Calculations on Au substituting for Zn in Ca2MgZnBi4 [C2] (1 in 4) with HSE06 yield an electronic DOS in a window of about ±0.4 eV centered on the Fermi energy of 0.159 states/eV per atom.
Calculations on a neutral P interstitial in NiAs-type AlP (cell size N_atoms = 48) with r²SCAN yield an electronic DOS in a window of about ±0.4 eV centered on the Fermi energy of 0.115 states/eV per atom.
With PBEsol, we obtain for neutral Sr on the Sn site (site 3 of 3) in Sn₆Nb₆Sr [P6/mmm] (cell size N_atoms = 26) an electronic DOS in a window of about ±0.4 eV centered on the Fermi energy of 0.573 states/eV per atom.
Calculations on lacunar spinel AlV₄S₈ [F-43m] with PBEsol yield an electronic DOS in a window of about ±0.4 eV centered on the Fermi energy of 0.635 states/eV per atom.
With rVV10, we obtain for a Mg atom occupying a Ta lattice site (site 1 of 2) in 4Hb-TaS₂ [P6₃/mmc] (1 out of 12) an electronic DOS in a window of about ±0.4 eV centered on the Fermi energy of 0.471 states/eV per atom.
With SG4, we obtain for a Bi atom occupying a P lattice site (next to 6 Nb) in Nb₅Ta₃As₃P₅ [P1] (1 out of 10) an electronic DOS in a window of about ±0.4 eV centered on the Fermi energy of 0.253 states/eV per atom.
Calculations on neutral Pt on the Pd site in PdPt₆Mg [Fm-3m] (cell size N_atoms = 32) with PBEsol yield an electronic DOS in a window of about ±0.4 eV centered on the Fermi energy of 0.965 states/eV per atom.
Calculations on NiCuMg₂Ge₂ [Ibam] with r²SCAN yield an electronic DOS in a window of about ±0.4 eV centered on the Fermi energy of 0.432 states/eV per atom.
Calculations on Mg substituting for Ti (site 2 of 4) in Ti9NbZn2 [P4/mmm] (1 in 18) with r2SCAN+SOC yield an electronic DOS in a window of about ±0.4 eV centered on the Fermi energy of 1.200 states/eV per atom.
With LDA, we obtain for WRbCl₆ [R-3m] (remark: doubtful: the cells may be in different spin or electronic states, so their differences needn't come from the stated change) an electronic DOS in a window of about ±0.4 eV centered on the Fermi energy of 0.874 states/eV per atom.
With PBEsol, we obtain for a neutral Mo vacancy defect in PtMo₂Nb [P4₂/mmc] (cell size N_atoms = 32) an electronic DOS in a window of about ±0.4 eV centered on the Fermi energy of 1.066 states/eV per atom.
Calculations on a Se atom occupying an O lattice site in rutile VO₂ [P4₂/mnm] (Se doping level: 25%) with r2SCAN+rVV10 yield an electronic DOS in a window of about ±0.4 eV centered on the Fermi energy of 0.419 states/eV per atom, a degree of spin polarisation around EF of 82.20 %, a total magnetization of the cell of 2.006 μ_B and a maximum spin magnetic moment on a single atom of 1.096 μ_B.
With PBEsol, we obtain for Zr substituting for Nb in TaNb2MoCo8 [P-4m2] (1 in 4) an electronic DOS in a window of about ±0.4 eV centered on the Fermi energy of 1.522 states/eV per atom.
Calculations on a Hf atom occupying a Co lattice site in Sn₂Co [I4/mcm] (1 out of 8) with LDA yield an electronic DOS in a window of about ±0.4 eV centered on the Fermi energy of 0.614 states/eV per atom.
Calculations on Sn₃InAl₂Ir₄ [Pm] with HISS yield an electronic DOS in a window of about ±0.4 eV centered on the Fermi energy of 0.233 states/eV per atom and an Ir₄In₃Sn₃–Ir₄Al₃Sn₃ mixing energy (P2/m endmembers as reference) of -5.215 meV atom⁻¹.
With LDA, we obtain for Rh₃ScB₄ [P6₃/m] an electronic DOS in a window of about ±0.4 eV centered on the Fermi energy of 0.192 states/eV per atom.